DFT results

Calculations on InGaAl2Sb4 (Cm) with DFT-HSE06 (remark: without LO-TO splitting) yield a highest zone-center phonon of 317 cm-1.

Calculations on xenotime yttrium orthophosphate (I41/amd, no. 141) with DFT-r2SCAN yield a lattice constant a of 6.891 Å, a lattice constant c of 6.029 Å, a density of 4.265 g/cm³, a mean distance to the nearest neighbour of 1.667 Å and a mean distance from P to its 4 nearest neighbours of 1.538 Å. When it is measured, a = 6.885, c = 5.982 Å and the density is 4.307 g/cm³ (xenotime, 298 K).

Calculations on ZrAgSn (P63mc) with MACE-MPA-0 (machine-learned potential) yield a volume of 21.4 Å³/atom.

Calculations on Al2SnSe (I-42d) (+2% biaxial strain in the (110) plane) with PET-MAD-S 1.6 (machine-learned potential) yield an energy relative to the unstrained cell of 6.885 meV/atom and a mean in-plane stress, positive in tension of 2.032 GPa.

With DFT (LDA), we obtain for CaAg2In (Fm-3m, no. 225) (6 GPa) a volume of 18.5 Å³/atom.

With SevenNet-l3i5 (machine-learned potential), we obtain for MoAl2 (Cmmm, no. 65) (cell parameters taken from TaAl2) a lowest optical phonon at the zone centre (negative if imaginary) of 74.90 cm⁻¹.

Calculations on ordered WOI1.5Br2.5 (P1, no. 1) with r2SCAN+rVV10 (remark: doubtful: the cell and its end members may not have kept one structure) yield an energy of mixing from WOBr4 and WOI4 in the I4 structure of 4.795 meV/atom.

With HSE06+BSE, we obtain for HfAs2O6F2 (P-3m1, no. 164) (cell parameters taken from HfP2O6F2) a binding energy of the lowest direct exciton of 1.340 eV, an energy of the lowest bright exciton of 5.322 eV and a refractive index at 589 nm with excitons of 1.751.

Calculations on Cs2KRbCa4Sb4 (I4mm) with DFT-r2SCAN yield a lattice constant a of 7.654 Å, a lattice constant c of 17.23 Å, a density of 3.414 g/cm³, a mean distance to the nearest neighbour of 3.386 Å, a shortest distance from Ca to its first shell of neighbours of 3.163 Å and a longest distance from Ca to its first shell of neighbours of 3.181 Å.

Calculations on Cu4As (I4/m) (+1.2% uniaxial strain along [110]) with SOGGA11 yield a calculated band gap of 0.00 eV.

With DFT-PBEsol, we obtain for Mg2AgGaS4 (I-42m, no. 121) an elastic constant C33 of 74.93 GPa, an elastic constant C44 of 26.64 GPa, a Poisson's ratio (Hill average) of 0.361, a longitudinal speed of sound in a polycrystal of 5.154 km/s, a transverse speed of sound in a polycrystal of 2.403 km/s and an elastic Debye temperature of 288.7 K.

Calculations on BeCuP (R-3m, no. 166) with DFT-HSE06 yield a calculated band gap of 1.45 eV.